DFT results

HSE06 hybrid DFT run on Ta₈Ir (space group I4/mmm, No. 139), neutral vacant Ta site (VTa) (14-fold site), 27-atom host supercell, Ta-rich regime (remark: doubtful: it includes the strain energy of another functional's geometry) finished: defect formation energy = 4.02 eV
r2SCAN meta-GGA run on Sr₂Pt₃AgAl₄ (space group P-4m2, No. 115), neutral vacant Al site (VAl) (site 2 of 3), vs. pure elements, 30 atoms/cell finished: defect formation energy = 2.03 eV
optB88-vdW run on ordered TaWS₀.₅Se₃.₅ (space group P3m1, No. 156), neutral vacant Ta site (VTa) (site 1 of 2), vs. pure elements, 48 atoms/cell (remark: doubtful: it includes the strain energy of another functional's geometry) finished: defect formation energy = 3.43 eV
DFT (PBEsol) run on yttrium orthoscandate (space group R3, No. 146), neutral vacant Sc site (VSc) (site 2 of 2), vs. pure elements, 30 atoms/cell finished: defect formation energy = 12.78 eV
r²SCAN-L run on Ag₅Al₇ (space group P2/m, No. 10), neutral Ag-on-Al antisite defect (AgAl) (next to 2 Ag and 10 Al), 24-atom host supercell, Al-rich regime (remark: doubtful: it includes the strain energy of another functional's geometry) finished: defect formation energy = 0.01 eV
r²SCAN+SOC run on Ba2Ag3In4Ga (space group P-4m2), neutral Ba vacancy, 30-atom cell, from the pure elements (remark: doubtful: it includes the strain energy of another functional's geometry) finished: defect formation energy = 3.35 eV
rev-vdW-DF2 run on MoTaS₂Se₂ (space group P-6m2, No. 187), neutral native Ta interstitial (Taᵢ), vs. pure elements, 24 atoms/cell finished: defect formation energy = 0.40 eV
HSE06 hybrid DFT run on Mg4CdZnSe6 (space group P2/m), neutral Cu interstitial, 48-atom cell, from the pure elements (remark: doubtful: it includes the strain energy of another functional's geometry) finished: defect formation energy = 1.08 eV